At the HSE06 level, amorphous indium gallium zinc oxide (In:Ga:Zn = 5:1:6 in atomic ratio) with interstitial chlorine (site mean) (remark: a learned potential made the glass; not checked against measurements; a lower hop is often missed; one hop doesn't show how mobile it is) shows a lowest single-hop migration barrier of Cl, charge -1 of 1.57 eV.
According to ωB97M-V/SMD//B3LYP-D4, the third intermediate in the aqueous cleavage of the Si-N bond of Si(OSiH3)2(NH2)-NHSiH3 (a cluster model of silicon oxynitride) by HF2⁻ with NH4⁺ (3 further explicit waters, etchant at 1 mol/L, its parts already together, associative path; at this point: adduct) has a Si(central)–N(leaving) Wiberg index of 0.45, a q_IAO(central Si) of 1.85 e and an IAO-derived partial atomic charge on the N being displaced of -0.94 e.
At the r2SCAN level, a substitutional Mn impurity at the Ru site in Al3 Ru2 (I4/mmm) shows a Bader charge on Mn of -0.19 e, a magnetic moment on the Mn atom of 3.25 μB, an Ω_rel of 1.8 Å^3, a nearest Mn–Al separation of 2.63 Å and a nearest Mn–Ru separation of 2.76 Å.
At the rev-vdW-DF2 level, the reaction RuCp2* → Ru(Cp)* + (Cp)* on Al-terminated RuAl(100) precovered with 22.3 Ru per nm² (slab cell with a surface area of 1.61 nm²) (remark: the program warned about an electronic state; the search may have missed a lower arrangement of the layer) shows a stretched Ru-C bond length in the TS geometry (bond breaking) of 2.86 Å, an absolute value of the transition-state imaginary frequency, frozen slab of 35 cm⁻¹, a net Bader charge on the adsorbate in the activated complex of -0.84 e and a zero-point energy correction to the forward activation energy of 0.01 eV.
According to RPBE-D3(0) on r²SCAN+rVV10 geometries, one H atom on free-standing monolayer 1H-WS2 with two S vacancies, one in each face and as close as they can be (at the transition state for passing through) has a total magnetic moment μ_tot (spin contribution) of 1 μB.
According to r²SCAN+rVV10, a Cl atom (bonded to Cl) of intact adsorbed Cl2 on am-HfO2 with a surface F concentration of 6.7 at./nm² (0.84 nm⁻² coverage) (remark: one small patch, and a learned potential made the glass; the surface is metastable, as it has a lower form) has a length of the Cl–Cl bond of 2.02 Å and a z − z(top heavy atom of the adsorbate-free surface) of -1.0 Å.
According to PBE0-D3(BJ)/SMD//B3LYP-D4, the aqueous reaction with reactants H2O2 and Hf(OH)3(OHfF3) and products HfF3(OOH) and Hf(OH)4 (pure water as a continuum only, non-dissociated solutes at 1 mol/L) (remark: checked against only a few measurements) has a ΔG at 25 °C of 15.4 kJ/mol.
According to transition-state theory on HSE06-D3(BJ)//r²SCAN+rVV10, the etch step *Ta + *OH + HF(g) + H2O(g) → *Ta-F + H2O(g) + H2O(g) (HF turning OH into H2O, with H2O as the proton's relay) on amorphous Ta2O5 surface bearing 4.7 OH per square nanometer (at a site with one Ta that starts bonded to O at 1.88, O at 1.89, O at 1.90, O at 1.91 and O at 2.05 Å, 1.27 nm² cell) (remark: not checked against measurements; one patch of a glass that a learned potential made; the products lie above the transition state; the saddle may be that of another motion; the surface is metastable, as it has a lower form) has a log10 of the rate constant in s⁻¹ for reaction from the adsorbed state at 25 °C of 3.8, a log10 of the rate constant in s⁻¹ for reaction from the adsorbed state at 250 °C of 7.2 and a log10 of the rate constant in s⁻¹ for reaction from the adsorbed state at 600 °C of 9.0.
According to PBEsol, antipolar orthorhombic (Pbca) ZrO2 with N on 3.12% of the anion sites and compensating vacancies on 1.56% of the O sites (clamped to the polar phase's (001) plane at 0% biaxial strain, in its own lowest orientation, Zr32O61N2 cell) (remark: not checked against measurements) has a total energy relative to the ferroelectric orthorhombic (Pca2_1) film of -7.3 meV per formula unit.
At the r²SCAN+rVV10 level, a free-standing rock-salt (Fm-3m) GaN(100) slab with 8 cation layers (2×2 lateral supercell (A = 36 Å²), top and bottom surfaces each carrying 2 H2O) (remark: not checked against measurements; it may have no barrier to the lower form; sensitive to the arrangement of H; only metastable; the k-mesh can miss a band edge) shows an average ionization potential of the two surfaces of 1.58 eV, an EA (average of both surfaces) of 0.89 eV and a theoretical band gap (counting any surface states) of 0.69 eV.
At the PBEsol on HSE06 geometries level, F on O's site next to Y on Hf's site in HfZrO4 (Pc) (polar orthorhombic phase, Hf and Zr in alternate (001) planes, charge -1, spin 1/2, on the O site with 1 Hf and 2 Zr at a mean 2.11 Å, about C1 symmetry, nucleus: F with 2 Zr at 2.18 to 2.23 Å and 1 Y at 2.32 Å, part of the defect, 2.18 Å from the atom with the most spin) (remark: this charge is never the stable one; in a test radical the isotropic part was over 25% off the all-electron value) shows an isotropic ¹⁹F hyperfine coupling constant of -0.28 MHz and an anisotropic ¹⁹F hyperfine constant b (A∥ = a + 2b) of 6.36 MHz.
At the HSE06 level, a vacant O site near the interface of orthorhombic-phase Hf0.5Zr0.5O2(100) on amorphous SiO2 (offset 1.8 Å from interface no. 1 toward the interior of the orthorhombic Hf0.5Zr0.5O2) (remark: one site in one model; one charge is only metastable; the defect moves or rebonds away from this site; this method missed its lab check) shows a defect charge transition energy (+2/+1) above the valence band edge of orthorhombic Hf0.5Zr0.5O2 of 5.91 eV.
At the RPBE on r²SCAN geometries level, the Mo knock-on in Mo1 S2 (2H polytype, 6 S bonds, 150-atom cell, 0 K, lattice relaxed with r2SCAN+rVV10, recoil direction [-1 0.52 0.48 0.11], 36° from a bond, straight path passing 0.9 Å from the Mo atom 3.0 Å ahead, single trajectory, initial kinetic energy 32.6 eV) (remark: not checked against measurements; run without spin, though a magnetic state lies lower) shows an excess energy of the relaxed damaged cell over the undamaged cell of 8.50 eV.
According to HSE06, a substitutional Ti impurity at the Si site neighboring a substitutional C impurity at the Si site in β-Si3N4 (ground-state configuration in each charge state) (remark: not checked against measurements) has a relaxation volume of the defect with charge 0 of -4.8 Å^3, a slope of the defect formation energy versus biaxial strain in the (001) plane (tensile positive) for charge state 0 of 147 meV/%, a dE_f/dε for uniaxial stress ∥ [100] (ε > 0 in tension, q = 0, min. over orientations) of -38 meV/% and a highest slope of formation energy vs. tensile strain among defect orientations, uniaxial stress along [100], charge 0 of 87 meV/%.
At the r2SCAN level, a substitutional Zn impurity at the Ga site neighboring a substitutional S impurity at the O site in monoclinic Ga2O3 (ground-state configuration in each charge state) (remark: not checked against measurements) shows a lowest eigenvalue of the elastic dipole tensor in charge state -1, with the Fermi level at the VBM (positive for lattice expansion) of 12.7 eV, an elastic dipole tensor, middle principal component, q = -1, E_F at VBM, positive if the defect expands the lattice of 15.7 eV and a most positive principal value of the elastic dipole tensor for charge state -1, Fermi level pinned at the VBM (positive for an expansive defect) of 18.2 eV.
According to harmonic transition-state theory on RPBE//rev-vdW-DF2, the CH3CHCH2* → CH2CHCH2* + H* step on Ni-terminated δ-Ni2Si(100), indexed with b < a < c, at an Si precoverage of 13.4 nm⁻² (slab cell with a surface area of 1.05 nm²) (remark: the surface itself rearranges; the barrier may be too high, as the path starts above the reactants' lowest state) has a 200 °C forward rate constant, log10(k/s⁻¹) of 0.3, a 300 °C forward rate constant, log10(k/s⁻¹) of 2.7, a 400 °C forward rate constant, log10(k/s⁻¹) of 4.3 and a log10 of the reverse rate constant in s⁻¹ at 300 °C, per site at unit coverages of 2.8.